According to r²SCAN, H interstitial defect in amorphous Ga2O3 (charge -1, hydroxyl O bonded to Ga at 1.88 and 1.88 Å, next O at 1.6 Å from H) (remark: a learned potential made the glass; this method's wavenumbers just missed their lab check) has a harmonic vibrational frequency of the O-H stretch of 2740 1/cm, a length of the O–H bond of 1.015 Å and a net atomic charge of H from Bader analysis of 0.65 e. According to CCSD(T)//ωB97X-D3(BJ), the gas-phase dissociation B2(OH)4 → HOB(OH)B(O)OH + H (parent molecule: tetrahydroxydiboron) (remark: not checked against measurements) has a BDE at 0 K of 4.62 eV.